Nb5MoC3N3 (space group P3m1), neutral C-on-N antisite (site 1 of 3), 48-atom cell, from the pure elements
functional: r2SCAN meta-GGA
defect formation energy: 1.70 eV